DFT results

HISS run on H-decorated O vacancy near the interface of amorphous Al₂O₃ on amorphous SiO₂, 2.6 Å into the a-Al₂O₃ from interface 1 (remark: one site in one model; shallow levels aren't counted; the passivant doesn't stay bonded at the defect; includes a wider rearrangement of the stack; its depth differs with its charge) finished: most stable defect charge state with the Fermi energy at the amorphous Al₂O₃ valence-band edge = 3 e, defect charge state with the Fermi level at the conduction band edge of amorphous Al₂O₃ = -1 e